{"formula": "otherwise H-covered AlN(0001) surface", "case": "reaction N2H4(g) + C2H5* → N2H3* + C2H6(g) (exchange with a surface group; the molecule's H atom bonds to the surface group's C atom, and the rest of the molecule stays on the surface) at a surface Al atom, H on three top atoms in four, a neighbouring Al bears H, 1.00 nm² cell", "xc": "HSE06-D3(BJ)//r²SCAN+rVV10", "remark": "not checked against measurements; the surface rearranged as it relaxed", "E_act (adsorbed reactants → TS) [eV]": 1.63, "ΔETS (vs. separated reactants) [eV]": -0.94, "reverse barrier from the adsorbed products [eV]": 2.13}
{"formula": "monoclinic ZrO2", "case": "defect pair of a substitutional niobium impurity at the zirconium site and a substitutional chlorine impurity at the oxygen site, charge +1, spin 1/2, on the O site with 3 Zr at a mean 2.09 Å, about C1 symmetry, nucleus: Zr with 7 O at 2.04 to 2.26 Å, 3.35 Å from the atom with the most spin", "xc": "r²SCAN on HSE06 geometries", "remark": "not checked against measurements", "quadrupolar coupling constant of ⁹¹Zr [MHz]": -28.3}
{"formula": "V_O + H near the SiO2/Si(001) interface", "case": "in the amorphous SiO2, 0.5 Å away from interface 1", "xc": "HSE", "remark": "one site in one model; not checked against measurements", "Eb(H) at constant q = +1 (vs. free H atom, Eb > 0 means bound) [eV]": 4.36, "Eb(H) at constant q = 0 (vs. free H atom, Eb > 0 means bound) [eV]": 1.12, "Eb vs. free H atom (EF = EV of Si, positive if bound) [eV]": 2.08, "H detachment energy to a free atom (electron chemical potential at Si midgap, positive if bound) [eV]": 1.52, "binding energy relative to an isolated H atom with the Fermi level at the Si conduction band minimum (positive = bound) [eV]": 1.25}
{"formula": "B-doped silica glass with B/Si = 4/15 (simulated as Si30B8O72)", "case": "reaction Si-O + NH3 → Si-NH2 + H-O of one molecule with one Si-O bond, site selected as typical, Si–O distance 1.61 Å, first shell of 4 O for the attacked Si and 2 Si for the leaving O, Si–O–Si = 148°", "xc": "r²SCAN on r²SCAN+rVV10 geometries", "remark": "barely checked against measurements; the glass is a bond-switching model; probably about 0.2 eV too low, to judge by coupled cluster on molecules", "reaction barrier measured from the free molecule and the empty glass [eV]": 1.68, "activation barrier ΔE‡ referenced to the molecule's most stable precursor state at the bond [eV]": 1.92}
{"formula": "reaction ScCp2Cl* → ScCp2* + Cl* on Al/Sc-terminated Al3Sc(111) precovered with 10.3 Sc per nm²", "case": "2.03 nm² of surface per periodic cell", "xc": "r²SCAN+rVV10//rev-vdW-DF2", "remark": "the same calculation in rev-vdW-DF2 missed its lab check on clean surfaces' barriers; the program warned about an electronic state; an adsorbed state may be short-lived; it may split as it lands; may include the slab's own magnetism", "forward activation barrier from the adsorbed reactant [eV]": 0.08}
{"formula": "hydroxylated rutile SnO2(110) (OH_t 4.7 nm⁻², OH_br 4.7 nm⁻²)", "case": "C atom (in C2H6Al; bonded to 3 H and Al; one of 2 alike) of the adsorbed product of the step O-H* + AlMe3 → O-AlMe2* + CH4, adsorbed at a surface density of 0.78 × 10¹⁴ per cm²", "xc": "PBEsol ΔSCF on r²SCAN+rVV10 geometries", "remark": "its lab check passed, but had no case like this; the product may have lower forms", "BE(C 1s) relative to E_vac of the surface prior to adsorption (single-line experimental calibration) [eV]": 288.09}
{"formula": "InAlP2", "sg": "P-4m2", "case": "Pb on Al's site", "xc": "HSE", "nearest-neighbour distance dNN of Pb (neighbour: P), charge +1 [Å]": 2.57, "displacement of Pb from the lattice site in charge state +1 [Å]": 0.01, "nearest-neighbour distance dNN of Pb (neighbour: P), charge 0 [Å]": 2.67, "displacement of Pb from the lattice site in charge state 0 [Å]": 0.02, "nearest-neighbour distance dNN of Pb (neighbour: P), charge -1 [Å]": 2.75, "displacement of Pb from the lattice site in charge state -1 [Å]": 0.23}
{"formula": "reaction Rh(CH2CHCHCH2)(Cp)* → Rh(Cp)* + CH2CHCHCH2* on Rh(211) precovered with 11.2 H per nm²", "case": "1.78 nm² of surface per periodic cell", "xc": "rev-vdW-DF2", "rhodium-carbon distance in the activated complex (bond being broken) [Å]": 2.31, "magnitude of the imaginary frequency at the transition state in the rigid-slab approximation [cm⁻¹]": 226, "transition-state net Bader charge of the adsorbate [e]": -0.07, "ZPE difference between transition state and initial state [eV]": -0.07}
{"formula": "the reaction Ni(tmeda)Cl2(g) + 2 Zn(C2H5)2(g) → Ni(s) + 2 Zn(C2H5)Cl(g) + 3/2 C2H4(g) + 1/2 C2H6(g) + 2 C2H2(g) + 2 HCN(g) + 11/2 H2(g)", "case": "tmeda: tetramethylethylenediamine", "xc": "RPBE//rev-vdW-DF2", "remark": "this method missed its lab check, putting depositions too far uphill", "reaction energy (electronic) [eV]": 7.43, "reaction Gibbs energy at 200 °C with all gaseous species at partial pressures of 1 bar [eV]": -1.61, "reaction Gibbs energy at 300 °C with all gaseous species at partial pressures of 1 bar [eV]": -3.15, "reaction Gibbs energy at 400 °C with all gaseous species at partial pressures of 1 bar [eV]": -4.70}
{"formula": "InGaZnO4 (amorphous, 6.9 surface OH per nm²)", "case": "C atom (in C6H14O2Ti; bonded to H, O and 2 C; one of 2 alike) of the adsorbed product of the step O-H* + O-Ti(OiPr)3* → (O)2Ti(OiPr)2* + iPrOH (earlier: Ti(OiPr)4 binds at O-H and loses OiPr as iPrOH), adsorbed at a surface density of 0.86 × 10¹⁴ per cm²", "xc": "r²SCAN ΔSCF on r²SCAN+rVV10 geometries", "remark": "not checked against measurements; one small patch, and a learned potential made the glass; the surface is metastable, as it has a lower form; the product may have lower forms", "core-level C 1s binding-energy shift (relative to C bonded to H, O and 2 C in gaseous Ti(OiPr)4) [eV]": -0.47, "initial-state part of the C 1s shift (relative to C bonded to H, O and 2 C in gaseous Ti(OiPr)4) [eV]": 0.21, "final-state (screening) part of the C 1s shift (relative to C bonded to H, O and 2 C in gaseous Ti(OiPr)4) [eV]": -0.68}
{"formula": "TiAlN2", "sg": "I41/amd", "case": "Ir on N's site, an ordered alloy", "xc": "RPBE on r²SCAN geometries", "remark": "not checked against measurements", "solution energy of Ir relative to bulk Ir and N2 [eV]": 7.69}
{"formula": "α-Al2O3", "sg": "R-3c, rhombohedral", "case": "substitutional iridium impurity at the aluminum site, charge -1, spin 1/2, about C1 symmetry, nucleus: O with 3 Al at 1.77 to 1.89 Å and 1 Ir at 2.20 Å, 2.2 Å from the atom with the most spin", "xc": "r²SCAN on HSE06 geometries", "CQ(¹⁷O) [MHz]": 2.11, "net unpaired spin inside the atomic Voronoi polyhedron [electrons]": 0.108}
{"formula": "wurtzite-structure Al0.75Sc0.25N with 6.25% anion-site occupancy by oxygen and 2.08% charge-compensating metal-site vacancies", "case": "(0001) film biaxially strained by +3%, one Al35Sc12N45O3 SQS, P reversal in 48 f.u., lowest path found, path unconstrained", "xc": "r²SCAN+rVV10", "volume per cation at the transition state [Å3]": 22.87, "transition-state c/a ratio": 1.446, "computed energy gap (at the transition state) [eV]": 3.14}
{"formula": "amorphous phase of CaMgSi2O6", "case": "reaction Ca-O + NH3 → Ca-NH2 + H-O of one molecule with one Ca-O bond, at one 2.38 Å bond picked for a low transition state, with the attacked Ca bonded to 5 O, and the leaving O to 1 Si and 3 Ca at angles of 112°, 118° and 136° to the bond, in the product", "xc": "r²SCAN+rVV10", "remark": "a learned potential made the glass; other bonds change too", "q_Bader(attacked Ca) [e]": 1.61, "partial charge (Bader) on the leaving O [e]": -1.51, "QTAIM charge of the molecule's N atom [e]": -1.48, "Bader charge of the transferred hydrogen [e]": 0.67}
{"formula": "bare tetragonal SrTiO3(001), TiO2-ended", "case": "ordered monolayer of the phosphonic acid C4H11O3P (R-PO(OH)2 → RPO3H* + H*, R = butyl, H* on a surface anion), Γ = 4.95 molecules nm⁻², 3/cell", "xc": "rev-vdW-DF2", "remark": "not checked against measurements; a proton has passed between the heads, so the equation gives their average form", "per-molecule reaction energy ΔEr (from the uncoated surface and gaseous reactant, ΔEr < 0 favorable) [eV]": -2.68, "ΔE_rxn per unit area (vs uncoated surface + gas, negative if exothermic) [eV/nm²]": -13.3}
{"formula": "(2×2) phase of fcc-site O on Ir(111) at 1/4 ML coverage", "case": "C atom (bonded to H, 2 C and Pt; one of 3 alike) of intact adsorbed Pt(MeCp)Me3, adsorbed at a surface density of 0.98 × 10¹⁴ per cm²", "xc": "RPBE ΔSCF on r²SCAN+rVV10 geometries", "remark": "not checked against measurements", "core-level C 1s binding-energy shift (relative to C bonded to H, 2 C and Pt in gaseous Pt(MeCp)Me3, a mean over 3 such atoms, after adding the adsorbate-free surface's work function) [eV]": -0.03}
{"formula": "adlayer of HfCp on Hf/N-terminated HfN(100)", "case": "1.54 nm² of surface per periodic cell", "xc": "rev-vdW-DF2", "remark": "lies above a mixture of thinner and denser layers in rev-vdW-DF2", "Φ(θ = 1.3 nm⁻²) [eV]": 3.11, "average Bader charge per adsorbate at a coverage of 1.3 nm⁻² [e]": 0.17, "Φ(θ = 1.9 nm⁻²) [eV]": 3.17, "average Bader charge per adsorbate at a coverage of 1.9 nm⁻² [e]": 0.17, "Φ(θ = 3.2 nm⁻²) [eV]": 3.10, "average Bader charge per adsorbate at a coverage of 3.2 nm⁻² [e]": 0.12}
{"formula": "c-BN:Ge (F-43m) with Ge_B on 6.25% of B sites, 5.3×10²¹ cm⁻³", "case": "periodically repeated neutral dopants, lattice constants fixed at the undoped r2SCAN values, no SOC", "xc": "HSE06 on r²SCAN geometries", "remark": "not checked against measurements", "electron Fermi energy (EF − Ec) from the unperturbed host band structure at the same carrier concentration [eV]": 1.160, "density of states at EF with the host bands unperturbed and EF shifted to give the same electron concentration [per eV per cm³]": 7.8e+21}
{"formula": "c-Si", "case": "defect pair of a nitrogen interstitial and substitutional bismuth, most stable geometry for each charge state", "xc": "HSE", "shift of the defect formation energy on -1.5% hydrostatic volume change, q = +2, Fermi level pinned at the valence band maximum [meV]": 208, "shift of the defect formation energy on +1.5% hydrostatic volume change, q = +2, Fermi level pinned at the valence band maximum [meV]": -202, "formation energy shift for q = +2 at EF = EV under -2% in-plane biaxial strain on (001), energetically preferred orientation [meV]": 191, "formation energy shift for q = +2 at EF = EV under +2% in-plane biaxial strain on (001), energetically preferred orientation [meV]": -180, "strain-induced shift in formation energy for the lowest-energy defect orientation, uniaxial stress along [110], -1% strain, q = +2, EF = E_VBM [meV]": 78, "strain-induced shift in formation energy for the lowest-energy defect orientation, uniaxial stress along [110], +1% strain, q = +2, EF = E_VBM [meV]": -64}
{"formula": "the reactant complex of the gas-phase protolysis Rh(acac)(cod) + H2O2 → Rh(OOH)(cod) + Hacac", "case": "singlet; Hacac: acetylacetone (enol), acac: acetylacetonate, cod: 1,5-cyclooctadiene", "xc": "ωB97X-D3(BJ)", "Rh-O bond length (bond that breaks during the reaction) [Å]": 2.05, "Rh-O MBO (bond broken on reaction)": 0.61, "H-O bond length (bond that breaks during the reaction) [Å]": 0.99, "H-O MBO (bond broken on reaction)": 0.93, "separation of the rhodium and oxygen atoms between which the reaction forms a bond [Å]": 4.16, "Mayer bond order of the new Rh–O bond made by the reaction": 0.00}
{"formula": "Mo3Al", "sg": "Pm-3n", "case": "Sc migration by the vacancy mechanism, on Mo's site, paired with a vacancy of Mo, rich limits set by the pure elements or spontaneous vacancies, ignoring other compounds", "xc": "PBEsol on r²SCAN geometries", "remark": "the same calculation in r2SCAN missed its lab check; an upper bound; diffusion in real samples may be far faster", "activation energy for diffusion including vacancy formation in the molybdenum-rich limit [eV]": 6.54, "activation energy for diffusion including vacancy formation in the aluminum-rich limit [eV]": 6.22}
{"formula": "4H-SiC (space group P6₃mc) with 0.781% of the C atoms replaced by Bi (3.8×10²⁰ cm⁻³)", "case": "dopants neutral and periodically arranged, hexagonal-site dopant beside 4 Si, cell fixed at undoped r2SCAN, Wyckoff site symmetry 3m", "xc": "r²SCAN", "remark": "not checked against measurements; another form is close in energy, and other methods may prefer it", "mean normal strain (εxx + εyy + εzz)/3 on freeing the cell [%]": 0.315, "lattice strain Δc/c₀ at zero stress [%]": 0.328, "lattice strain ε⊥c for an unconstrained cell [%]": 0.308, "lattice strain Δa/a0 normalised by the number of dopant atoms per unit volume [Å3]": 8.33, "computed lattice-strain component of ΔEg upon doping [eV]": 0.000}
{"formula": "antipolar orthorhombic (Pbca) HfO2 with Y on 12.5% of the cation sites and compensating vacancies on 3.12% of the O sites", "case": "clamped to the polar phase's (111) plane at +2% biaxial strain, in its own lowest orientation, one quasi-random Hf28Y4O62 cell", "xc": "HSE06 on r²SCAN+rVV10 geometries", "remark": "not checked against measurements", "highest occupied level relative to that of the polar Pca2_1 film, aligned at the anions [eV]": -0.09, "CBM relative to the polar Pca21 film's CBM, anion-aligned [eV]": 0.17}
{"formula": "non-crystalline In–Ga–Zn oxide with [In]:[Ga]:[Zn] = 1:2:1", "case": "O atom (bonded to 2 In and 1 Ga at 1.80 to 2.25 Å), defect-free quenched configuration #7", "xc": "r²SCAN with semicore states", "remark": "such values missed their lab check; a learned potential made the glass", "C_Q (e²qQ/h) of ¹⁷O [MHz]": 6.17}